Crystal  Symmetry  System  observed  Functional  Remark  EA [eV]
ScN  -  (110) film, about 10 Å thick  -  DFT (PBEsol)  -  3.04
ε-MoO3  -  2D form, 1 layer  MoO3 (Pnma): electron affinity = 6.4 eV  SCAN  -  6.96
InGaSSe  P3m1  sheet, 2 layers  -  DFT (LDA)  doubtful  5.21
MgZnO2 (110)  P4/mmm  8.6 Å film  -  PBEsol+U  -  3.31
CaSc2CO2  I4/mmm  (100) surface, 3.9 Å film  -  DFT (PBEsol)  -  1.82
wurtzite CdTe  P63mc  (10-10) surface, 12.1 Å film  CdTe (cubic, F-43m): electron affinity = 4.4 eV  PBE0@PBE  -  3.62
LiI  -  thin (110)-oriented layer, about 11 Å thick  -  DFT (PBE)  -  2.18
In2AlP2Sb (100)  Imm2  10.5 Å film  -  DFT (r2SCAN)  -  4.18
Bi2Te3  R-3m  2D form, 2 layers  Bi2Te3 (R-3m): electron affinity = 5.2 eV  revPBE+D3(BJ)  -  4.04
BN  P-6m2  2D form, 4 layers  BN (cubic, F-43m): electron affinity = -0.3 eV  DFT (r2SCAN)  doubtful  1.22
WMoS2Se2  Pm  2D form, 1 layer  -  r2SCAN+D3(BJ)  doubtful  4.36
stishovite (SiO2)  P42/mnm  (110) surface, 6.0 Å film  SiO2 (amorphous): electron affinity = 0.9 eV (300 K, approximate)  DFT (r2SCAN)  -  3.41